{"compound": "IrMgO4", "space_group": "P2/c, #13", "method": "r²SCAN", "formation energy [eV/atom]": -1.46}
{"compound": "Co2FeSn3", "space_group": "Pmma, #51", "method": "r²SCAN", "formation energy [eV/atom]": 0.07}
{"compound": "κ-GeHf9Mo4", "method": "r²SCAN", "formation energy [eV/atom]": -0.23}
{"compound": "F8Ge3", "space_group": "P21/c, #14", "method": "r2SCAN+rVV10", "formation energy [eV/atom]": -2.42}
{"compound": "PtSc2Si3", "space_group": "Fmmm, #69", "method": "r²SCAN", "formation energy [eV/atom]": -0.92}
{"compound": "Nd4Te3Tl", "space_group": "I4/mmm, #139", "method": "r2SCAN+rVV10", "formation energy [eV/atom]": -1.46}
{"compound": "IrNbZn", "space_group": "F-43m, #216", "method": "r²SCAN", "formation energy [eV/atom]": -0.19}
{"compound": "FeTe2V", "space_group": "P21/c, #14", "method": "r²SCAN", "formation energy [eV/atom]": -0.38}
{"compound": "La4InTe3", "space_group": "I4/mmm", "method": "r2SCAN+rVV10", "formation energy [eV/atom]": -1.55}
{"compound": "NiGe (nickel germanide)", "space_group": "P4/nmm, #129", "method": "r²SCAN", "formation energy [eV/atom]": -0.14}
{"compound": "BaCo2P2", "space_group": "I4/mmm, #139", "method": "r²SCAN", "formation energy [eV/atom]": -0.86}
{"compound": "ordered Sc0.75Ga0.25N", "space_group": "Pm-3m, #221", "method": "r2SCAN+rVV10", "formation energy [eV/atom]": -1.69}